Compound & Case & Theory & Remark & Shortest bond from adsorbate N to surface W [Å] \\
\hline
NH2(ads) on the clean (001) surface of tetragonal W2N isotypic with β-Mo2N & coverage 0.68 per nm², intact & rev-vdW-DF2 & the surface is metastable, as it has a lower form & 2.19 \\